Simulation summary

## InGa4As4Sb in Imm2
HSE06 results
cell parameter a: 4.143 Å
lattice parameter b: 4.144 Å
unit-cell edge length c: 29.32 Å
volumetric mass density: 5.378 g cm⁻³
⟨dNN⟩: 2.513 Å
min. internuclear distance: 2.484 Å

## vanadium rhodium silicide V5RhSi2 in P-4m2, point defect Cu_Rh, substitution level 1/4
AM05 results
density of electronic states g(E) within roughly 0.4 eV on either side of the Fermi level: 0.755 states/eV per atom

## LuPtAl in Pnma, (001) surface, 11.5 Å film
MACE-MPA-0 (machine-learned potential) results
surface formation energy: 1.39 J/m^2

## Zr4SiC2P in P-6m2
PET-OMat-S (machine-learned potential) results
lowest ω_opt(Γ) (< 0 if imaginary): 94.24 1/cm